Q: What does PBE0-D3(BJ)//ωB97X-D3(BJ) give for the gas-phase ion-pair formation e⁻ + SnMe(OH)3 → Sn(OH)3⁻ + CH3⁺ + e⁻ (remark: not checked against measurements)?
A: The minimum energy thermochemically required for the reaction at 0 K is 9.95 eV.

Q: What does r2SCAN-D4//ωB97X-D3(BJ) give for the gas-phase dissociative electron attachment e⁻ + TiCl3(acac) → TiCl2(acac)⁻ + Cl (acac: acetylacetonato) (remark: not checked against measurements; a ground state's spin is unsure)?
A: The minimum energy thermochemically required for the reaction at 0 K is 1.83 eV.